* low-density amorphous structure of InGaZnO₄ at 4.75 grams per cubic centimetre, O atom (bonded to 2 In, 1 Ga and 1 Zn; 3.42 Å from the defect) at an O vacancy (charge 0; the missing O was bonded to 1 In and 2 Ga; nearest metals Ga at 1.5 Å, In at 1.9 Å, Ga at 2.7 Å, Zn at 3.2 Å and Zn at 3.3 Å): LAK on r2SCAN geometries (remark: such values missed their lab check; a learned potential made the glass) ¹⁷O quadrupole coupling C_Q (eQV_zz/h) 3.68 MHz
* amorphous multicomponent oxide with In, Ga and Zn cations in a mole ratio of 3:1:1, O atom (bonded to 2 In and 2 Ga; 2.96 Å from the defect) at interstitial H (charge -1; as a hydroxyl; nearest metals Ga at 2.5 Å, In at 2.7 Å, In at 3.0 Å, In at 3.0 Å and In at 3.3 Å): r2SCAN (remark: such values missed their lab check; a learned potential made the glass; it may ionize in a larger cell; metals trap two of the electrons, and in HSE06 such forms are almost never as stable as charge +1; includes a lasting rearrangement of the glass) ¹⁷O quadrupole coupling C_Q (eQV_zz/h) 3.43 MHz, electric-field-gradient (EFG) asymmetry η 0.61
* non-crystalline Ga₂O₃, O atom (bonded to 3 Ga; 1.89 Å from the defect) at an O vacancy (charge 0; the missing O was bonded to 3 Ga; nearest metals Ga at 1.3 Å, Ga at 1.8 Å, Ga at 1.9 Å, Ga at 3.2 Å and Ga at 3.4 Å): LAK on r2SCAN geometries (remark: such values missed their lab check; a learned potential made the glass; includes a lasting rearrangement of the glass) ¹⁷O quadrupole coupling C_Q (eQV_zz/h) 4.28 MHz
* amorphous multicomponent oxide with In, Ga and Zn cations in a mole ratio of 1:1:2, O atom (bonded to 1 In, 2 Ga and 1 Zn at 1.87 to 2.22 Å), no defects, quench #3: HSE06 on r2SCAN geometries (remark: such values missed their lab check; a learned potential made the glass; the sign means little, as η is near 1) ¹⁷O quadrupole coupling C_Q (eQV_zz/h) -2.36 MHz
* amorphous multicomponent oxide with In, Ga and Zn cations in a mole ratio of 5:1:6, O atom (bonded to 1 Ga and 2 Zn at 1.82 to 1.95 Å), no defects, quench #3: HSE06 on r2SCAN geometries (remark: such values missed their lab check; a learned potential made the glass) ¹⁷O quadrupole coupling C_Q (eQV_zz/h) 3.65 MHz
* amorphous In-Ga-Zn oxide (In:Ga:Zn = 4:2:3), O atom (bonded to 2 In, 1 Ga and 1 Zn at 2.00 to 2.23 Å), defect-free, quenched sample 2: r2SCAN (remark: such values missed their lab check; a learned potential made the glass; the sign means little, as η is near 1) ¹⁷O quadrupole coupling C_Q (eQV_zz/h) -2.17 MHz, electric-field-gradient (EFG) asymmetry η 0.90
* amorphous In-Ga oxide (In:Ga = 1:5), O atom (bonded to 1 In and 2 Ga; to 1 In and 3 Ga without the defect; 2.78 Å from the defect) at an O vacancy (charge 0; the missing O was bonded to 2 In and 2 Ga; nearest metals In at 2.0 Å, In at 2.0 Å, Ga at 2.1 Å, Ga at 2.5 Å and Ga at 3.1 Å): HSE06 on r2SCAN geometries (remark: such values missed their lab check; a learned potential made the glass) ¹⁷O quadrupole coupling C_Q (eQV_zz/h) 4.12 MHz
* amorphous ternary oxide containing gallium and zinc in a mole ratio of 2 to 1, O atom (bonded to 2 Ga and 1 Zn; 2.60 Å from the defect) at an O vacancy holding one H (charge -1; as H on metal; the missing O was bonded to 3 Ga; nearest metals Ga at 1.9 Å, Ga at 1.9 Å, Ga at 2.3 Å, Zn at 3.2 Å and Ga at 3.3 Å): r2SCAN (remark: such values missed their lab check; a learned potential made the glass; metals trap two of the electrons, and in HSE06 such forms are almost never as stable as charge +1) ¹⁷O quadrupole coupling C_Q (eQV_zz/h) 5.21 MHz, electric-field-gradient (EFG) asymmetry η 0.81